At the PBE+rVV10L level, monoclinic W3TiGe8 [Pm, No. 6] shows a density of states within about 0.4 eV of the Fermi energy of 0.330 states/eV per atom.
According to GGA-PBEsol, Nb substituting for Ta in BaTaS3 [P63/mmc] (25% Nb) (remark: doubtful) has a density of states within about 0.4 eV of the Fermi energy of 0.269 states/eV per atom.
According to rev-vdW-DF2, an Al_{Si} center in tetragonal Ge2SiC [P-4m2, No. 115] (1 in 8) has a density of states within about 0.4 eV of the Fermi energy of 0.152 states/eV per atom.
According to BLYP, tetragonal In2SbBi [P4mm, No. 99] has a density of states within about 0.4 eV of the Fermi energy of 0.336 states/eV per atom.
At the GGA-PBE level, a V_{Cu}^0 center in pyrite-type copper disulfide (24-atom cell) shows a density of states within about 0.4 eV of the Fermi energy of 0.505 states/eV per atom.
At the DFT-LDA level, a Ti_{i}^0 center in trigonal SnTiSe4 [P-3m1, No. 164] (24-atom cell) shows a density of states within about 0.4 eV of the Fermi energy of 0.437 states/eV per atom.
At the GGA-PBEsol level, WTi4C5 [R-3m] shows a density of states within about 0.4 eV of the Fermi energy of 0.257 states/eV per atom.
According to GGA-PBE, alpha-zirconium(10-10) surface (8.3 Å film) has a density of states within about 0.4 eV of the Fermi energy of 1.679 states/eV per atom.
According to GGA-PBEsol, rhombohedral Al10MoNb [R-3, No. 148] has a density of states within about 0.4 eV of the Fermi energy of 0.231 states/eV per atom.
At the GGA-PBEsol level, a C_{N} center (site 4 of 4) in trigonal MoTaN2 [P3m1, No. 156] (6.25% C) (remark: doubtful: the cells may differ in a second way, such as a distortion that only some of them made, so their differences needn't come from the stated change) shows a density of states within about 0.4 eV of the Fermi energy of 0.312 states/eV per atom.
At the r²SCAN+rVV10 level, Td-tungsten telluride shows a density of states within about 0.4 eV of the Fermi energy of 0.250 states/eV per atom.
At the r²SCAN level, a N_{i}^0 center in trigonal hafnium diboride [P-3m1, No. 164] (54-atom cell) shows a density of states within about 0.4 eV of the Fermi energy of 0.113 states/eV per atom.
At the GGA-PBE level, monoclinic PdPtCo2Si4 [Pm, No. 6] shows a density of states within about 0.4 eV of the Fermi energy of 0.275 states/eV per atom.
According to LDA (VWN), Ru2NiAl3 [Cmmm] (under +0.75% of biaxial strain in the (001) plane) (remark: doubtful) has a density of states within about 0.4 eV of the Fermi energy of 0.323 states/eV per atom.
According to PW91, Hf5CN4 [R-3m] has a density of states within about 0.4 eV of the Fermi energy of 0.252 states/eV per atom.
At the rev-vdW-DF2 level, P substituting for Se (site 1 of 4) in NbW2MoSe8 [Pmm2] (1 in 16) (remark: doubtful) shows a density of states within about 0.4 eV of the Fermi energy of 0.372 states/eV per atom.